Simulation summary

| formula | space group | case | experiment | functional | remark | result |
|---|---|---|---|---|---|---|
| Co4Pd(311) surface | C2/c | - | - | r2SCAN+rVV10 | - | work function Φ 4.8 eV |
| ordered Hg0.2Zn0.8Se | P21 | - | - | r2SCAN+rVV10 | - | net spin moment 0.0 μB/atom |
| Zn2GaO3(NO3) | Ima2 | - | - | r2SCAN+rVV10 | - | formation energy -1.3 eV atom⁻¹ |
| Mn5Ge3C | P63/mcm | (11-22) surface | - | r²SCAN | - | work function Φ 4.3 eV |
| ScSi | Cmcm | - | ScSi (CrB type, Cmcm): density 3.36 g/cm³ | r²SCAN | - | density 3.14 g cm⁻³; decomposition energy (negative if stable) 140 meV per atom; E_coh 5.07 eV atom⁻¹; DOS at the Fermi level 0.57 per eV per atom |
| Ba2ThZr4N8 | I4/mmm | - | - | HSE06 | - | calculated minimum direct band gap 1.33 eV |
| Cs2Te | Fm-3m | - | Cs2Te (Pnma): density 4.3 g/cm³ (pycnometric) | r2SCAN+rVV10 | - | density 3.76 g cm⁻³; decomposition energy (negative if stable) 20 meV per atom; E_coh 2.59 eV atom⁻¹ |
| ThCr2Si2-type BaPd2As2 | I4/mmm | - | - | r²SCAN | - | net spin moment 0.0 μB/atom |
| MoOs8Ir(102) surface | Amm2 | - | - | r²SCAN | - | specific surface energy 3.6 J/m2 |
| Ba3CS | P-1 | - | - | r²SCAN | the magnetic order is undecided | largest site-resolved magnetic moment 0.19 μ_B; spontaneous magnetization 0.00 T; unsigned degree of spin polarisation at E_F 0.00 %; min(E_non-FM) − E_FM -3 meV per magnetic atom |
| Y3BiO6 | P1 | - | - | r2SCAN+rVV10 | - | formation energy -3.3 eV atom⁻¹ |
| Fe5Sn | P-3m1 | - | - | the RPA on formation and cohesion (on r2SCAN's orbitals) | from white Sn | energy of formation from the elements within the RPA 0.00 eV atom⁻¹ |
| Zn7Fe22O40 | Cm | - | - | r2SCAN+U | - | formation energy -1.7 eV atom⁻¹ |
| CdBr2Cl3 | P-1 | - | - | r²SCAN | - | electronic contribution to the dielectric constant from r2SCAN 3.65 |
| TiNbMn3Fe | P63mc | - | - | r²SCAN | - | calculated VBM–CBM gap 0.0 eV |
| Tc3CN | P63mc | - | - | r²SCAN | - | bulk modulus K 372 GPa |
| AlCrGeSe5 | C2/m | - | - | r2SCAN+rVV10 | - | formation energy -0.7 eV atom⁻¹ |
| SrMgFe2 | Cmcm | - | - | r²SCAN | the magnetic order is undecided | net spin moment 0.0 μB/atom |
| Cs3Cu2O5 | Cmcm | - | - | r2SCAN+U | - | largest site-resolved magnetic moment 0.92 μ_B; spontaneous magnetization 0.00 T; min(E_non-FM) − E_FM -3 meV per magnetic atom |
| CdPo | P63mc | - | - | PBEsol | - | bulk modulus K 36 GPa |
| MgZnScAlS5 | P3m1 | gap: HSE06, wavelength: 589, thickness: 500 | - | r2SCAN with independent particles and HSE06's gap, where absorption reaches 1 per μm | by direct transitions alone, 1.25 eV above the indirect gap | optical absorption edge taken at α = 1 μm⁻¹ 2.45 eV |
| Y5GeSe5 | C2/m | - | - | r2SCAN+rVV10 | - | net spin moment 0.0 μB/atom |
| AuTaWTe5 | C2/m | - | - | r2SCAN+rVV10 | - | formation energy -0.1 eV atom⁻¹ |
| rocksalt CdS | - | - | CdS (phase not stated): density 4.82 g/cm³ (single crystal, hexagonal, class 6mm), cohesive energy 128 kcal/mol (atomization energy per formula unit) | r2SCAN+rVV10 | - | density 6.00 g cm⁻³; decomposition energy (negative if stable) 38 meV per atom; E_coh 2.95 eV atom⁻¹ |